Simulation summary

## Ti3Ta4SiC4 (P3m1), Hf substituting for Ta (site 1 of 4), 1 in 16
MACE-MPA-0 (machine-learned potential) results
ΔE_sub: 0.0 eV

## Ga2S2Te (I41md), Ga-site Na, 1/16 substitution
HSE06 results
ΔE_sub: 0.9 eV

## TaPd (P4/nmm), Ta-site Zr, 1/16 substitution
PBEsol results
ΔE_sub: -0.6 eV

## In3Ga2Sb5 (F222), Sb-site As (site 3 of 3), 1/15 substitution
PET-OMAD-S+D3(BJ) (machine-learned potential) results
ΔE_sub: -0.3 eV

## Ti2Pd9Al (P4/mmm), Al-site Ga, 1/4 substitution
BEEF-vdW results
ΔE_sub: 0.5 eV

## Cd4Zn4S5Te3 (P3m1), S-site Se (site 5 of 5), 1/15 substitution
LDA results
remark: doubtful: it includes the strain energy of another functional's geometry
ΔE_sub: 0.2 eV

## NiSi2 (I4/mmm), Ni-site Mn, 1-in-8 doping, with -0.75% equibiaxial strain parallel to (001)
SevenNet-0 (machine-learned potential) results
ΔE_sub: 0.0 eV

## Zn7S4Se3 (R3), Se-site Cl, 1/6 substitution
LDA results
ΔE_sub: 1.2 eV